NaCuF<sub>3</sub> (sodium copper trifluoride) (space group P2<sub>1</sub>/c)
functional: r2SCAN
remark: without LO-TO splitting
highest phonon wavenumber at q = 0 (without LO–TO splitting): 517 cm^-1

Y<sub>3</sub>AgO<sub>6</sub> (space group P-1)
functional: r2SCAN
frequency of the strongest IR mode: 331 cm^-1
highest infrared intensity among the vibrational modes: 1354 km/mol
total intensity of the IR-active modes: 7936 km/mol
highest polar LO phonon frequency: 655 cm^-1

Ba<sub>2</sub>MoO<sub>5</sub> (space group P1)
functional: HSE06
electronic part of the relative permittivity (ε<sub>el</sub>): 3.17
RI: 1.78
birefringence Δn: 0.050
sub-bandgap reflectance: 0.079
α<sub>el</sub>: 15.6 Å³ per formula unit

La<sub>3</sub>YZr<sub>4</sub>O<sub>14</sub> (space group R-3m)
functional: r2SCAN
remark: has imaginary modes
most negative phonon frequency: -80 cm^-1
ω<sub>max</sub>: 759 cm^-1